DFT results

otherwise chlorine-terminated Si(001)-2×1 surface, reaction Br* + H* → HBr(g) (recombinative desorption) at the two atoms of one dimer (Si-Br and Si-H), 2.36 nm² cell by r2SCAN+rVV10 (remark: the saddle may be that of another motion; so low a frequency is only rough) → TS imaginary frequency (lower bound) 151 cm⁻¹
amorphous SiO2 with 4.1 OH per nm², reaction OH* + iPrOH → OiPr* + H2O (iPrOH = isopropanol), 1.45 nm² cell by r2SCAN+rVV10 (remark: one patch of a glass that a learned potential made; the slab has a lower form) → lower bound on the imaginary frequency of the transition state 1026 cm⁻¹, ΔZPE‡ relative to the separated reactants -0.09 eV